Simulation summary

Ca$_{2}$Rh$_{4}$InSb$_{3}$ in C222, #21 was studied in vdW-DF-cx, where its density of states within about 0.4 eV of the Fermi energy equals 0.594 states/eV per atom.
The (0 1 0) surface plane of HfPdSb in Pnma, #62 (slab thickness = 6.5 Å) was studied in HSE06, where its density of states within about 0.2 eV of the Fermi energy equals 0.321 states/eV per atom.
Co4Sb4Te3S in P1 was studied in HSE06 (remark: doubtful: the average over energy may be far from the value at the Fermi level itself, and can even change the other way), where its density of states within about 0.4 eV of the Fermi energy equals 0.136 states/eV per atom.
Within LDA, the (11$\bar{2}$0) surface plane of MgCu$_{2}$In in P6$_{3}$/mmc, #194 (slab thickness = 10.9 Å) (remark: doubtful) is found to have a density of states within about 0.2 eV of the Fermi energy of 0.394 states/eV per atom.
The (0 1 0) surface plane of W$_{2}$Si in Fddd, #70 (slab thickness = 8.4 Å) was studied in PBEsol, where its electron work function equals 4.4 eV.
A (010)-oriented film of RbAg$_{2}$Cl$_{3}$ (thickness: approx. 8 Å, indexing: ordered cell, substitution: Cu for outermost Ag) was studied in HSE06, where its theoretical lowest direct bandgap equals 2.354 eV.
Rhodium at the platinum position in Fr$_{2}$PtH$_{2}$ in I4/mmm, #139 (1 out of 5) was studied in r2SCAN, where its total spin magnetic moment of the cell equals 1 μB.
The (1 0 1) surface plane of La$_{2}$Au$_{2}$Al in P4/mbm, #127 (slab thickness = 10.8 Å) was studied in r2SCAN, where its electron work function equals 2.8 eV.
MnCu$_{4}$S$_{5}$ in I$\bar{4}$, #82 was studied in PBEsol, where its E$_{form}$ equals -0.4 eV per atom.
Within r2SCAN, the (0 0 1) surface plane of Hf$_{4}$AuS$_{8}$ in F$\bar{4}$3m, #216 (slab thickness = 5.2 Å) (remark: doubtful: it includes the strain energy of another functional's geometry) is found to have a specific surface energy of 0.6 J/m^2.
Si substituting for Al in Y3AlN in Pm-3m (1 in 8) was studied in HISS, where its density of states within about 0.4 eV of the Fermi energy equals 0.366 states/eV per atom.
Cadmium at the sodium position in Na$_{4}$BeAlSi$_{4}$O$_{12}$Cl in I$\bar{4}$, #82 (1 out of 8) was studied in r²SCAN+D3(BJ), where its total spin magnetic moment of the cell equals 1 μB and its largest local magnetic moment (spin contribution) equals 0.241 μB.
A nanosheet of NbSe$_{2}$Br$_{2}$ in C2/m, #12 (layer number N = 1) was studied in r²SCAN+D3(BJ), where its theoretical lowest direct bandgap equals 1.424 eV.
Within PBEsol, the (0 1 0) surface plane of RbLiO in Pnma, #62 (slab thickness = 8.7 Å) is found to have a theoretical lowest direct bandgap of 1.523 eV.
Within PBEsol, a (10$\bar{1}$0)-oriented film of Sr$_{2}$Cu$_{3}$Al$_{6}$ (thickness ≈ 13 Å, indices referred to the ordered cell) is found to have a density of states within about 0.2 eV of the Fermi energy of 0.380 states/eV per atom.
Within HSE06, a neutral N vacancy (site 5 of 5) in Ga4Al3N5P2 in Cm (28-atom cell) is found to have a theoretical maximum bandgap in the neighbourhood of the Fermi energy of 0.370 eV and a theoretical HOMO-LUMO energy gap ΔE$_{HL}$ of 0.000 eV.